DFT results

r2SCAN gives tetragonal Au2V2Ta [I4/mmm, No. 139] a modulus of the vanadium nuclear quadrupole coupling e²Qq/h of 0.981 MHz and a highest pure quadrupole resonance frequency of vanadium of 0.210 MHz.

r2SCAN gives tetragonal PdNi2MnN [P4/mmm, No. 123] a modulus of the nickel nuclear quadrupole coupling e²Qq/h of 11.5 MHz, a highest pure quadrupole resonance frequency of nickel of 6.03 MHz, a principal component of the electric field gradient at the nitrogen site of -1.59 ×10²¹ V/m², an EFG asymmetry parameter η at the N site of 0.00, a modulus of the nitrogen nuclear quadrupole coupling e²Qq/h of 0.787 MHz and a highest pure quadrupole resonance frequency of nitrogen of 0.590 MHz.

r2SCAN predicts that Li2Sc(HPO4)(PO4) [P21] has a modulus of the hydrogen nuclear quadrupole coupling e²Qq/h of 0.119 MHz and a highest pure quadrupole resonance frequency of hydrogen of 0.094 MHz.

r2SCAN gives monoclinic AlBiCa2O6 [P2_1/c, No. 14] a modulus of the bismuth nuclear quadrupole coupling e²Qq/h of 45.8 MHz, a highest pure quadrupole resonance frequency of bismuth of 7.08 MHz, a principal component of the electric field gradient at the aluminum site of -0.181 ×10²¹ V/m², an EFG asymmetry parameter η at the Al site of 0.43, a modulus of the aluminum nuclear quadrupole coupling e²Qq/h of 0.641 MHz and a highest pure quadrupole resonance frequency of aluminum of 0.186 MHz.

r2SCAN predicts that NiInZrS3 [P21/m] has a modulus of the indium nuclear quadrupole coupling e²Qq/h of 40.4 MHz, a highest pure quadrupole resonance frequency of indium of 6.28 MHz, a principal component of the electric field gradient at the zirconium site of -2.04 ×10²¹ V/m², an EFG asymmetry parameter η at the Zr site of 0.75, a modulus of the zirconium nuclear quadrupole coupling e²Qq/h of 8.66 MHz and a highest pure quadrupole resonance frequency of zirconium of 2.39 MHz.

r2SCAN+rVV10 predicts that monoclinic In2PbTl2Cl6 [C2/m, No. 12] has a modulus of the indium nuclear quadrupole coupling e²Qq/h of 79.5 MHz and a highest pure quadrupole resonance frequency of indium of 12.2 MHz.

r2SCAN predicts that tetragonal Al2GaTa [I4/mmm, No. 139] has a modulus of the gallium nuclear quadrupole coupling e²Qq/h of 52.9 MHz, a highest pure quadrupole resonance frequency of gallium of 26.5 MHz, a principal component of the electric field gradient at the aluminum site of -0.44 ×10²¹ V/m², an EFG asymmetry parameter η at the Al site of 0.00, a modulus of the aluminum nuclear quadrupole coupling e²Qq/h of 1.56 MHz and a highest pure quadrupole resonance frequency of aluminum of 0.467 MHz.

r2SCAN predicts that FeB-type zirconium monogermanide has a modulus of the germanium nuclear quadrupole coupling e²Qq/h of 32.5 MHz and a highest pure quadrupole resonance frequency of germanium of 5.26 MHz.